Calculated properties

formula  symmetry  system  functional  remark  result
LuRu3B2  P6/mmm  -  r²SCAN  -  DOS within ~0.4 eV of EF 0.633 states/eV per atom
ordered In0.5Ga0.5Se  P3m1  two-dimensional crystal, 3-layer slab  HSE06+D3(BJ)  doubtful  E_vac − E_VBM 5.70 eV